[r2SCAN+rVV10] α-cristobalite SiO2(101) with 4.9 single silanols per nm², band of the Mg-O stretch of OH2 bonded to Mg (one mode per cell) at the reacting site before the step Mg-O-H* + HfCl4 → Mg-O-HfCl3* + HCl (earlier: MgCp2 binds at O-H and loses Cp as CpH, then H2O replaces the grafted group's Cp with OH, releasing CpH), 1.6 nm² cell (remark: not checked against measurements; other bonds also changed, which the equation doesn't show; less sure, as it couples to atoms that were held): per-cell infrared absorption intensity for light polarized normal to the surface = 29 km/mol
[PBEsol] Si(001)-2×1 with all other surface sites capped by Cl, band of the bend of SiH bonded to two Cl and Si (the higher in wavenumber of 2 such; one mode per cell) at the reacting site after the step SiHCl3(g) → SiHCl2* + Cl* (at the two atoms of one dimer (bare Si and bare Si)), A_cell = 2.4 nm² (remark: not checked against measurements; the product may have lower forms; rough, from few k-points): integrated IR absorption intensity per cell, summed over both in-plane polarisations = 110 km/mol